First-principles data

When RuIrCo (Pmm2) is calculated with PET-OMat-S (machine-learned potential), the bulk modulus is 239 GPa.